CuAu-ordered InGaP2 by LDA (remark: doubtful: it includes the strain energy of another functional's geometry) -> energy of mixing from InP and GaP in the F-43m structure 25.19 meV/atom